According to SevenNet-l3i5 (machine-learned potential), Ni₄Fe₃Nb₂ in C2/m has a volume of 12.5 A^3/atom.
According to optB88-vdW, scheelite WSrO₄ (+3% [110] uniaxial strain, lateral dimensions fixed) has a strain-induced change in total energy of 5.347 meV atom⁻¹ and a longitudinal stress in uniaxial tension (+) or compression (−) of 3.605 GPa.
At the PBEsol level, Sr2ZnPBi in P21/m shows a compression modulus of 34 GPa.
At the PBE0-1/3 level, TbNaTe₂ in R-3m shows a calculated E_g of 2.83 eV.
At the PBEsol level, Zn₄CdS₃Se₂ in I-4m2 shows an a-axis lattice constant of 3.917 Å, a lattice parameter c of 27.99 Å, a crystallographic density D_x of 4.859 g cm⁻³ and an average nearest-neighbour interatomic distance of 2.384 Å.
According to MACE-MPA-0 (machine-learned potential), IrCsF₆ in R-3m (+1.5% [0001] uniaxial strain) has a strain-induced change in total energy of 0.379 meV atom⁻¹ and a longitudinal stress in uniaxial tension (+) or compression (−) of 0.377 GPa.
According to r²SCAN, Pt₅Mo₃ in Pmm2 (+2.4% [100] uniaxial strain) has a density of states within about 0.2 eV of the Fermi energy of 0.816 states/eV per atom, a strain-induced change in total energy of 5.891 meV atom⁻¹ and a longitudinal stress in uniaxial tension (+) or compression (−) of 5.244 GPa.
At the rev-vdW-DF2 level, an isolated sheet of TiS₂ shows an E_vac − E_F of 5.95 eV.
At the HSE06 level, Ag₂GeO₃ in Cc shows a calculated smallest valence-to-conduction band gap at the same k-point of 2.011 eV.
At the PET-MAD-S 1.6 (machine-learned potential) level, Sr2Pb2Mg2P2BiSb in Cm shows a wavenumber of the lowest-lying optical phonon at the Brillouin zone centre (negative if imaginary) of 26.08 1/cm.
At the revTPSS level, ULi₂O₄ in I4/mmm shows a directionally averaged hole effective mass (harmonic mean) of 3.680 m0.
According to r²SCAN, ZnNi₆Ge in P-6m2 (keeping the Ni₆ZnSn lattice) has a density of states within about 0.2 eV of the Fermi energy of 0.923 states/eV per atom, a spin polarization near E_F of -57.34 % and a largest local magnetic moment (spin contribution) of 0.359 Bohr magnetons.
At the r²SCAN+D3(BJ) level, TaW₃S₆Te₂ in Imm2 shows a formation energy of -0.83 eV per atom.
At the PBEsol level, Mg2AgAuO4 in Cmmm shows a volume of 11.8 A^3/atom.
At the PET-OMat-S (machine-learned potential) level, Ag3Te6BrCl2 in P1 shows a volume of 30.5 A^3/atom.
According to MACE-MPA-0 (machine-learned potential), FeTaTi₂ in P4/mmm has a formation energy of -0.14 eV per atom.
At the PBEsol level, Ga₂MgSiN₄ in I-42m shows a directionally averaged hole effective mass (harmonic mean) of 0.972 m0, a Hill shear modulus of 103.4 GPa, an E_Hill of 261.9 GPa, a stiffness matrix element C11 of 286.3 GPa and a stiffness matrix element C12 of 131.4 GPa.
According to MACE-MPA-0 (machine-learned potential), Ga₂AgPSe₂ in I-4m2 (+0.5% equibiaxial strain in (001)) has a volume of 24.2 A^3/atom.
At the SevenNet-0 (machine-learned potential) level, Hf₂GeSiO₈ in I-4 shows a stiffness matrix element C44 of 75.37 GPa, a ν_VRH of 0.323, a longitudinal wave velocity of the polycrystalline aggregate of 6.613 km/s, an aggregate shear-wave velocity V_S of 3.385 km/s and an elastic Debye temperature θ_D of 520.8 K.
At the AM05 level, CrNb₃ in C2/m shows a density of states within about 0.2 eV of the Fermi energy of 1.008 states/eV per atom and a Fermi velocity averaged over the Fermi surface of 4.154 10⁵ m/s.
According to HISS, Ga₂MnNiZn₄ in P4/mmm (remark: not the ground state) has a calculated E_g of 0.00 eV.
At the HSE06+D3 level, C₆H₁₄N₂ in P2₁/c (+0.75% equibiaxial strain in (001)) shows an electron effective mass m* of 1.24 m0.
According to LDA, SnIn₄C₂Te in P-6m2 has a calculated E_g of 0.00 eV.
At the LDA level, CrRb₃H₆ in Fm-3m shows a volume of 15.7 A^3/atom.
At the LDA level, TiZrPb₂O₆ in Fm-3m shows a volume of 12.7 A^3/atom.
At the PBEsol+DMFT level, Cr3GaC2 in P63/mmc shows a largest persistent d-electron local moment in the paramagnet of 0.533 Bohr magnetons, a largest instantaneous d-shell moment m_inst of 1.981 Bohr magnetons and a quasiparticle mass enhancement of 1.464.
According to LDA, TiPo in P6₃/mmc (remark: without LO-TO splitting) has a highest phonon wavenumber at q = 0 (without LO–TO splitting) of 225 1/cm.
At the r²SCANh level, MoSbF₆ in R-3 shows a calculated E_g of 3.26 eV.
At the HSE06 level, Cd₄Pb₂Se₃Te₃ in Cm (4.5 GPa) shows a calculated E_g of 1.09 eV.
At the PBEsol level, PdSi₄ in Ccce shows a volume of 15.0 A^3/atom.
At the rev-vdW-DF2 level, Ni₄CrZrTe₆ in Pm (keeping the ZrTiNi₄Te₆ lattice) shows a net spin moment of 0.08 μB/atom.
According to LDA, CsCl-type AlFe (+1% [110] uniaxial strain) has a net spin moment of 0.32 μB/atom.